Calculated properties

formula, symmetry, case, theory, remark, formation energy E_f [eV]
Al8LaMg3, "P3, #143", "neutral Mg-on-Al antisite defect (Mg_Al) (site 2 of 4), 36-atom simulation cell, with respect to the elemental phases", WC, doubtful: it includes the strain energy of another functional's geometry, 0.44
Ca2SnZn, "P4/mmm, #123", "neutral vacant Sn site (Va_Sn), 32-atom simulation cell, with respect to the elemental phases", HSE, doubtful: it includes the strain energy of another functional's geometry, 1.61
AgSe3SrY, "C2/m, #12", "neutral Se-on-Ag antisite defect (Se_Ag), 36-atom simulation cell, with respect to the elemental phases", GGA-PBEsol, doubtful, 1.17
AsP2Rb2, "Fmmm, #69", "neutral vacant P site (Va_P), 30-atom simulation cell, with respect to the elemental phases", GGA-PBEsol, -, 1.21